Compound; System; Functional; Remark; Hf 4f7/2 CLS (reference: Hf bonded to 4 N in gas-phase TDMAHf) [eV]
clean (001) face of HfO2 in the monoclinic phase; Hf atom (bonded to 4 N, and to 2 O of the surface) of intact adsorbed Hf(NMe2)4, at a coverage of 0.95/nm²; PBEsol ΔSCF on r²SCAN+rVV10 geometries; "not checked against measurements; the surface is metastable, as it has a lower form; partly dissociated, with a bond stretched by over 18%; includes a rearrangement of the slab; less sure for a transition metal in a compound"; 0.84